rigid-ion Morse (force field) run on monoclinic Ge₃SiO₈ (space group C2/m), -2.4% uniaxial strain along [001] finished: volume = 9.0 A^3/atom
PW91 run on monoclinic GaInAs₂ (space group Cm), +2.4% uniaxial strain along [010], other dimensions held finished: computed energy gap = 0.00 eV [experiment: Ga0.5In0.5As (alloy, F-43m): band gap = 0.72 eV (polycrystal, 300 K, direct, n = 5e16 to 2.5e18 cm-3, photoconductivity)]
r2SCAN run on monoclinic TiWCN (space group P2/m) finished: crystal density = 10.72 g/cm^3, average nearest-neighbor distance ⟨dNN⟩ = 2.119 Å, a-axis length = 5.095 Å, b-axis length = 2.935 Å, unit-cell parameter c = 5.338 Å, ∠(a, c) of the conventional cell = 90.84 °
LDA run on trigonal NiCo₂Si₆ (space group P3̄m1) finished: density of states N(E) averaged over approximately EF ± 0.2 eV = 0.229 states/eV per atom
PBE+D3(BJ) run on monoclinic HfSeTe (space group P2/m), +2.4% uniaxial strain along [100] finished: d_max from Te to its first coordination shell = 2.872 Å, mean transverse normal strain = -0.193 %
GLLB-SC run on vacancy-ordered double perovskite Cs2TeCl6 (space group Fm-3m), +2% biaxial strain in the (001) plane, other dimensions held finished: computed lowest direct bandgap = 4.423 eV
MACE-MPA-0 (machine-learned potential) run on monoclinic Pd₂Co₅ (space group C2/m), -1.5% biaxial strain in the (100) plane finished: volume = 12.1 A^3/atom
PBE run on orthorhombic Nb₅Ta₃N₈ (space group Imm2), -1.2% uniaxial strain along [001] finished: volume = 10.7 A^3/atom
PET-OMAD-S (machine-learned potential) run on monoclinic Al₃Ga₂Sc₂N₇ (space group Cm) finished: E_f = -1.17 eV/atom
PBE run on HfTiS4, sheet, +3% biaxial strain in its plane finished: mean in-plane stress (σxx + σyy)/2 (negative in compression) = 2.510 N/m
WC run on tetragonal Ni₅PdCoFe₇ (space group P4mm), -1.5% biaxial strain in the (001) plane finished: total magnetic moment per atom = 1.58 μB/atom
PBE run on rhombohedral Pb₂SSe (space group R3̄m) finished: elastic stiffness c33 = 74.27 GPa, elastic stiffness c44 = 41.36 GPa, ν (Hill average) = 0.259, longitudinal wave velocity of the polycrystalline aggregate = 3.390 km/s, S-wave velocity of the polycrystalline material = 1.933 km/s, Debye temperature ΘD from the average sound velocity = 209.3 K
MACE-MPA-0 (machine-learned potential) run on monoclinic Ge₇Sn (space group Cm) finished: compression modulus = 67 GPa
rev-vdW-DF2 run on tetragonal CdGe₂CuO₄ (space group P4mm), at 1 GPa finished: density of states N(E) averaged over approximately EF ± 0.2 eV = 0.143 states/eV per atom
PBEsol run on orthorhombic Ti₂ZrN₃ (space group Immm) finished: E_f = -1.90 eV/atom
MACE-MPA-0 (machine-learned potential) run on hexagonal lanthanum(III) chloride, +3.6% biaxial strain in the (0001) plane finished: E_strained − E_unstrained = 7.832 meV per atom, direction-averaged in-plane stress σip (positive for tension) = 1.115 GPa
SevenNet-0 (machine-learned potential) run on orthorhombic TiGeO₄ (space group Cmmm) (remark: without LO-TO splitting) finished: highest Γ-point phonon frequency = 745 cm-1
PBEsol run on LaYAu2Bi4 (space group P4mm), -1% uniaxial strain along [100] finished: volume = 26.0 A^3/atom
HSE03 run on tetragonal AuPS₄ (space group I4̄) (remark: doubtful: the step to a band edge, which was taken from another method's bands, may not hold here) finished: computed lowest direct bandgap = 1.228 eV
SCAN run on monoclinic Mo₂W₂Te₅SSe₂ (space group Cm), +2.4% biaxial strain in the (100) plane finished: CBM effective mass = 0.73 m₀
PET-OMAD-S (machine-learned potential) run on tetragonal TiZrBa₂O₆ (space group P4/mmm), +2% uniaxial strain along [001] finished: volume = 13.7 A^3/atom
HSE06 run on rhombohedral GeSc₂TiO₆ (space group R3) finished: computed lowest direct bandgap = 2.747 eV
GW (G0W0 from PBE) run on NaCl-type rubidium bromide, -1.5% biaxial strain in the (110) plane finished: computed energy gap = 6.63 eV [experiment: unstrained RbBr (rock salt, Fm-3m): band gap = 7.2 eV (mostly low-temperature values)]
CHGNet 0.3.0 (machine-learned potential) run on CoNi2Si6 (space group Immm), +2.25% biaxial strain in the (001) plane finished: E_strained − E_unstrained = 4.866 meV per atom, direction-averaged in-plane stress σip (positive for tension) = 2.393 GPa
PBEsol run on SnZrS₄, two-dimensional structure finished: softest optical mode frequency at q = 0 (negative if unstable) = 29.09 cm-1
PBEsol run on rhombohedral Pb₇Si₃ (space group R3m) finished: density of states N(E) averaged over approximately EF ± 0.2 eV = 0.450 states/eV per atom
HSE06@PBE run on tetragonal Bi₂OSe₂ (space group P4/nmm) finished: computed energy gap = 1.01 eV
PBEsol run on rhombohedral Cd₅S₃Se₂ (space group R3m), -1% biaxial strain in the (0001) plane finished: computed lowest direct bandgap = 0.600 eV
optB88-vdW run on trigonal TiWS₂Se₂ (space group P3m1) finished: density of states N(E) averaged over approximately EF ± 0.4 eV = 0.283 states/eV per atom
PBE run on Cr6RuIrN2 (space group P4/mmm) finished: E_f = -0.23 eV/atom
MACE-MPA-0 (machine-learned potential) run on Nb4Sb2O (space group P-6m2) (remark: doubtful: it relaxed to a cell whose proportions differ from the given one's by over 8%; without LO-TO splitting) finished: highest Γ-point phonon frequency = 584 cm-1
HSE06@PBE run on Zn6Se3TeS2 (space group P2) finished: computed energy gap = 1.25 eV